Computed values

r²SCAN gives Nb migration by the interstitial mechanism in RuSi (Pm-3m) a Nb magnetic moment in the lowest-energy configuration of 0 Bohr magnetons, a defect relaxation volume in the ground state of 32.6 Å3, a shortest Nb-Si distance in the lowest-energy state of 2.57 Å and a shortest Nb-Ru distance in the lowest-energy state of 2.65 Å.